1. Hf6Co16Si7 (Fm-3m, No. 225), (311) slab: r2SCAN surface energy 2.75 J/m2
2. GaTaO4 (Pnc2): HSE06 net magnetic moment 0.00 μB/atom
3. CuZn3InS5 (P1): r2SCAN+rVV10 bulk modulus 79 GPa
4. Ba3Bi2V3O14 (P-1, No. 2): r2SCAN bulk modulus 39 GPa
5. InAsO3 (R3m, No. 160): DD-r2SCANH with spin-orbit coupling theoretical band gap 5.90 eV
6. BaPdS2 (Cmcm, No. 63): HSE06 formation energy -1.44 eV/atom
7. ordered CuIn0.5Ga0.5Te2 (I-42m, No. 121), temperature: 300: r2SCAN lattice thermal conductivity along c at 300 K by the Boltzmann equation in r2SCAN 7.47 W/(m K)
8. Zn3BeSe4 (I-42m), temperature: 300: Boltzmann equation in PET-MAD, on a structure that the potential relaxed and DFT didn't share of the lattice thermal conductivity that is tunnelling between modes at 300 K by the Boltzmann equation in a learned potential 0.60 %, share of the heat-carrying phonons' scattering that is by four-phonon collisions at 300 K by the Boltzmann equation in a learned potential 12.3 %, free path beyond which half of the heat is carried at 300 K by the Boltzmann equation in a learned potential 172.3 nm, lattice thermal conductivity along a at 300 K by the Boltzmann equation in a learned potential 17.06 W/(m K), lattice thermal conductivity along b at 300 K by the Boltzmann equation in a learned potential 17.06 W/(m K), lattice thermal conductivity along c at 300 K by the Boltzmann equation in a learned potential 15.51 W/(m K)
9. Ca4GeN4 (C2/c, No. 15): r2SCAN formation energy -0.91 eV/atom
10. PtTe2 (P-3m1): rev-vdW-DF2 net magnetic moment 0.00 μB/atom
11. YMgO (Cmce, No. 64): r2SCAN formation energy -2.13 eV/atom
12. NbSe2Cl2 (P-1, No. 2): r2SCAN+rVV10 bulk modulus 30 GPa
13. Mg2HgZn2Se5 (I-4m2): r2SCAN electronic permittivity by r2SCAN 6.04
14. YZnPO (R-3m): r2SCAN formation energy -2.09 eV/atom
15. CdInAlS4 (I-4, No. 82): r2SCAN+rVV10 bulk modulus 40 GPa
16. fluorite-type PtGa2, (110) slab: r2SCAN surface energy 1.13 J/m2
17. Sc2TiO5 (Cmc2_1, No. 36): harmonic phonons in HSE06 (as a correction to r2SCAN's) root-mean-square displacement of O along one axis at 298 K by HSE06 0.078 Å, mean frequency of O's phonons by HSE06 441 cm⁻¹
18. CsCuMgS2 (I-4m2), bands: hse06, direction: fastest, kelvin: 300, field: 100, length: 50: ensemble Monte Carlo (on r2SCAN's valleys corrected by HSE06) mean velocity of electrons over their first 50 nm at 100 kV/cm 0.988 10⁷ cm/s, electron mobility along the field by Monte Carlo 120 cm²/(V s)
19. Fe2P-type Pt2Ge (P-62m, No. 189): r2SCAN bulk modulus 191 GPa
20. PbHgS (Cmme, No. 67): r2SCAN+rVV10 net magnetic moment 0.00 μB/atom
21. double perovskite Sr2CuTeO6, (103) slab: r2SCAN (remark: may be polar) surface energy 1.20 J/m2
22. Au8GeS6 (Pna21): r2SCAN bulk modulus 27 GPa
23. CaMg14VO16 (P4/mmm, No. 123): Boltzmann equation in r2SCAN+U (remark: without scattering by spins) ratio of the best direction's lattice thermal conductivity to the worst's at 300 K by the Boltzmann equation in r2SCAN+U 1.02, lattice thermal conductivity in its worst direction at 300 K by the Boltzmann equation in r2SCAN+U 24.12 W/(m K), mean lattice thermal conductivity in r2SCAN+U at 300 K 24.4 W/(m K)
24. altaite (PbTe): r2SCAN electron-phonon coupling λ with 0.05 holes per atom in r2SCAN 0.347, logarithmic mean energy of the phonons that couple with 0.05 holes per atom in r2SCAN 6.8 meV, superconducting temperature by anisotropic theory with 0.05 holes per atom in r2SCAN 0.2 K, superconducting temperature with 0.05 holes per atom in r2SCAN 0.1 K; vs experiment: PbTe (Fm-3m): superconducting temperature 1.4 K (Tl-doped, maximum, p-type)